| formula | space group | case | functional | remark | result |
|---|---|---|---|---|---|
| Cu$_2$MnSnOSe$_3$ | Cm | - | hybrid DFT (HSE06) | - | volume per atom 20.8 Å^3/atom |
| FeAsTe | P2$_1$/c | -2% [010] uniaxial strain | DFT (r2SCAN) | without LO-TO splitting | ω$_{max}$(Γ) 332 cm-1 |
| HfS$_2$ | R-3m | -0.5% [0001] uniaxial strain | r2SCAN+D3(BJ) | - | volume per atom 22.6 Å^3/atom |
| C40 VSi$_2$ | - | - | DFT (PBEsol) | without LO-TO splitting | ω$_{max}$(Γ) 427 cm-1 |
| V$_2$Al$_5$Zn | Cmmm | - | MACE-MPA-0 (machine-learned potential) | - | Debye temperature from elastic constants 545.4 K |
| NbPt$_2$ | Immm | +3% [010] uniaxial strain | CHGNet 0.3.0 (machine-learned potential) | - | lowest optical phonon frequency at Γ (imaginary shown as negative) 23.24 cm-1 |
| Pb6CdSe7 | I4/mmm | - | hybrid DFT (HSE06) | - | volume per atom 28.7 Å^3/atom |
| Ge$_7$C | Cm | - | DFT (r2SCAN) | - | near-Fermi-level density of states (DOS, window half-width ≈ 0.2 eV) 0.051 states/eV per atom |
| ordered Sc$_{0.625}$In$_{0.375}$N | Immm | - | DFT (r2SCAN) | without LO-TO splitting | ω$_{max}$(Γ) 614 cm-1 |
| ScGaF$_6$ | Fm-3m | lattice parameters set to ScAlF$_6$ values | BLYP | - | computed energy band gap 7.16 eV |
| PtIr$_2$Cu$_3$ | P-6m2 | - | DFT-LDA | - | volume per atom 12.9 Å^3/atom |
| AsNO | P3$_2$ | lattice parameters set to PNO values | HSE06+BSE | - | E$_b$^exc of the direct-exciton ground state 0.443 eV; lowest bright exciton energy 4.238 eV; 589 nm refractive index with excitonic contributions included 2.159 |
| Cs$_2$AuCdI | P4/nmm | pressurized to 2 GPa | hybrid DFT (HSE06) | - | near-Fermi-level density of states (DOS, window half-width ≈ 0.2 eV) 0.244 states/eV per atom |
| Na$_2$LiAc$_3$Sb$_3$H$_3$ | R32 | - | DFT (PBEsol) | - | orientationally averaged effective hole mass (harmonic average) 0.766 mₑ; VRH shear modulus G 34.18 GPa; E$_{VRH}$ 84.49 GPa; frequency of the highest optical mode at Γ in the computed cell 891.1 cm-1; LiAcSbH–NaAcSbH mixing energy (P3m1 endmembers as reference) 0.962 meV per atom; Poisson's ratio ν$_H$ in the Hill approximation 0.236 |
| LT-TiPtGe | - | - | DSH+SOC | - | computed energy band gap 1.33 eV |
| ordered Sn$_{0.25}$Ge$_{0.75}$Se$_2$ | C2 | - | DFT (r2SCAN) | - | mean high-frequency relative permittivity 6.455; long-wavelength refractive index n$_∞$ averaged over polarisation directions 2.541 |
| Cs2ThBr5I | I4mm, no. 107 | -1.6% axial strain in the [100] direction | DFT (PBEsol) | without LO-TO splitting | ω$_{max}$(Γ) 191 cm-1 |
| Pd$_5$In | P-62m | - | hybrid DFT (HSE06) | - | volume per atom 15.7 Å^3/atom |
| Rb$_3$Cr$_3$TeS$_5$ | Cm | - | DFT (PBEsol) | doubtful | electron effective mass 0.49 mₑ |
| Mg$_4$Te$_3$O | P-43m | - | hybrid DFT (HSE06) | - | ΔE$_f$ -1.26 eV atom⁻¹ |
| CsPbO$_6$I | P312 | - | mBJ | - | computed min. direct gap 3.042 eV |
| Sr$_2$ScO$_3$H | I4mm | - | MACE-MPA-0 (machine-learned potential) | without LO-TO splitting | ω$_{max}$(Γ) 990 cm-1 |
| ordered In$_{0.5}$Ga$_{0.5}$Te | P4/mmm | pressurized to 3 GPa | MVS | - | near-Fermi-level density of states (DOS, window half-width ≈ 0.2 eV) 0.388 states/eV per atom |
| ordered Ba$_{0.75}$Ca$_{0.25}$ | P-6m2 | - | HISS | - | computed energy band gap 0.00 eV |
| Pt5Ag | Cmmm | - | EAM (force field) | - | lowest optical phonon frequency at Γ (imaginary shown as negative) 88.99 cm-1 |
| Al$_2$PbBr$_6$ | R3 | lattice parameters set to Ga$_2$PbBr$_6$ values | r2SCAN+D3(BJ) | - | lowest optical phonon frequency at Γ (imaginary shown as negative) 27.96 cm-1 |
| MgCd$_5$S$_4$TeSe | Cm | - | DFT (r2SCAN) | doubtful | orientationally averaged effective hole mass (harmonic average) 0.450 mₑ |
| BaAl$_2$Se$_4$ | I422 | - | DFT-LDA | - | computed energy band gap 2.99 eV |
| SnPt$_3$S$_8$ | C2/m | lattice parameters set to SnPt$_3$Se$_8$ values | r2SCAN+D3(BJ) | - | computed min. direct gap 1.179 eV |
| PdNb$_2$S$_4$Se$_2$ | C2/m | +0.5% [010] uniaxial strain | HSE06+D3(BJ) | - | near-Fermi-level density of states (DOS, window half-width ≈ 0.2 eV) 0.138 states/eV per atom; strain energy 0.241 meV per atom; uniaxial stress (tension positive) 0.764 GPa |
| WRhCu$_4$ | F-43m | - | SCAN | - | ΔE$_f$ 0.16 eV atom⁻¹ |
| Hf$_2$V$_2$CN$_3$ | Pmm2 | - | DFT (PBEsol) | - | lowest optical phonon frequency at Γ (imaginary shown as negative) -85.92 cm-1 |